{"compound": "the reaction HCOOH* → HCO* + OH* on Ru(10-15) precovered with 1.2 dmpd per nm²", "system": "1.69 nm² cell, dmpd: 2,4-dimethylpentadienyl", "method": "harmonic transition-state theory on RPBE//rev-vdW-DF2", "remark": "any barrier to entering the layer is left out", "log₁₀ of the reaction probability per gas-surface collision at 300 °C, without blocking by the layer": -4.1}
{"compound": "the reaction CH3CH(CH3)OH* → CH3CH(CH3)O* + H* on Mo(110) precovered with 5.3 I per nm²", "system": "1.12 nm² cell", "method": "harmonic transition-state theory on rev-vdW-DF2", "remark": "this method missed its lab check on clean surfaces' barriers; any barrier to entering the layer is left out; may be too fast, as any rise to the separated fragments isn't counted", "log₁₀ of the reaction probability per gas-surface collision at 300 °C, without blocking by the layer": -1.3}
{"compound": "CH₃CH₂OH* → CH₂CH₂OH* + H* on Rh(111) with 2.5 Me-amd per nm²", "system": "1.57 nm² cell, Me-amd: N,N'-dimethylacetamidinate", "method": "harmonic transition-state theory on optB88-vdW//rev-vdW-DF2", "remark": "the same calculation in rev-vdW-DF2 missed its lab check on clean surfaces' barriers; any barrier to entering the layer is left out", "log₁₀ of the reaction probability per gas-surface collision at 300 °C, without blocking by the layer": -3.2}
{"compound": "*CH₃OH → *CH₂OH + *H on CH₂CHCH₂*-precovered Ir(211), 1.8 CH₂CHCH₂* nm⁻²", "system": "supercell area of 1.09 nm²", "method": "harmonic transition-state theory on optB88-vdW//rev-vdW-DF2", "remark": "the same calculation in rev-vdW-DF2 missed its lab check on clean surfaces' barriers; any barrier to entering the layer is left out", "log₁₀ of the reaction probability per gas-surface collision at 300 °C, without blocking by the layer": -1.8}